DFT results

crystal & space group & system & theory & remark & result \\
\hline
CdIn2GeAs4 & I-42m, tetragonal & - & r2SCAN meta-GGA & - & unit-cell edge length a 6.055 Å; unit cell dimension c 11.73 Å \\
barium hexafluoroplumbate & R-3m, rhombohedral & O dopant on a F site (O_F), x_O = 8.33% & HSE06 hybrid DFT & - & unit-cell edge length a 7.695 Å; unit cell dimension c 7.714 Å; ⟨dNN⟩ at the dopant site 2.108 Å; relative change in volume per atom 0.981 % \\
CrPd5P & P4/mmm, tetragonal & As dopant on a P site (As_P), 1-in-4 replacement & GGA-PBEsol & - & unit-cell edge length a 3.888 Å; unit cell dimension c 6.768 Å; avg. dopant–NN distance (8 neighbors) 2.450 Å; relative change in volume per atom 1.129 % \\
Mg2Al2Se3Te2 & P-3m1, trigonal & - & r2SCAN+D3(BJ) & - & unit-cell edge length a 4.030 Å; unit cell dimension c 16.54 Å \\
Pt2CuAl & P4/mmm, tetragonal & Mn dopant on a Cu site (Mn_Cu), x_Mn = 25% & GGA-PBEsol & - & unit-cell edge length a 3.947 Å; unit cell dimension c 3.532 Å; avg. dopant–NN distance (12 neighbors) 2.710 Å; relative change in volume per atom 1.052 % \\
AuIn2 & Fm-3m, cubic & Rh dopant on an In site (Rh_In), 1-in-16 replacement & r2SCAN meta-GGA & - & unit-cell edge length a 6.526 Å; avg. dopant–NN distance (4 neighbors) 2.857 Å; relative change in volume per atom -2.392 % \\
Nb3Te2 & I4/mmm, tetragonal & - & r2SCAN+D3(BJ) & - & unit-cell edge length a 3.490 Å; unit cell dimension c 18.23 Å; mass density 7.988 g/cm³; avg. NN distance rNN 2.877 Å; mean interlayer distance 9.115 Å \\
Y2ZnO4 & C2/m, monoclinic & Lu dopant on an Y site (Lu_Y) (site 2 of 2), 1-in-8 replacement & HSE06 hybrid DFT & - & unit-cell edge length a 13.36 Å; lattice parameter b 3.523 Å; unit cell dimension c 9.709 Å; avg. dopant–NN distance (7 neighbors) 2.320 Å; relative change in volume per atom -0.595 % \\
Y4Ru3Rh & P4/mmm, tetragonal & - & r2SCAN meta-GGA & - & unit-cell edge length a 4.801 Å; unit cell dimension c 6.795 Å \\
BiSb2GaTe6 & P1, triclinic & - & rVV10 & doubtful: the cell's symmetry or starting geometry may have kept it from a lower structure & unit-cell edge length a 4.332 Å; lattice parameter b 7.543 Å; unit cell dimension c 10.51 Å \\
SnGeS2Se2 & P1, triclinic & - & HSE06+D3 & - & unit-cell edge length a 3.611 Å; lattice parameter b 6.268 Å; unit cell dimension c 7.144 Å; mass density 4.907 g/cm³; avg. NN distance rNN 2.493 Å; average nearest-neighbor distance around Ge (CN = 6) 2.497 Å \\
BaMgAuZn & R3m, rhombohedral & - & r2SCAN meta-GGA & - & unit-cell edge length a 4.704 Å; unit cell dimension c 17.16 Å \\